First-principles data

crystal  system  theory  remark  segregation energy relative to a substitutional site in bulk CuAl2 (negative = favorable segregation) [eV]
Zn-for-Cu substitution at the Σ5 (310)[001] STGB of θ-CuAl2  substitutional for Cu in the GB plane, 0.91 nm² per solute  r²SCAN  not checked against measurements  -0.01